Calculated properties

| Formula | Functional | Remark | Activation barrier with respect to the separately adsorbed reactants [eV] |
|---|---|---|---|
| conversion of adsorbed CH3NC(CH3)NC and adsorbed oxygen into adsorbed CH2NC(CH3)NC and adsorbed OH on Ru(10-15) | rev-vdW-DF2 | this method missed its lab check | 1.50 |
| conversion of adsorbed MoO2I2 and adsorbed hydrogen into adsorbed MoO2I and adsorbed HI on Mo(321) | r²SCAN+rVV10//rev-vdW-DF2 | the same calculation in rev-vdW-DF2 missed its lab check; only an estimate, as no saddle converged; the top lies below the separated reactants or products | 2.28 |